* RbSrSb [P63/mmc]: LDA bulk modulus B 31 GPa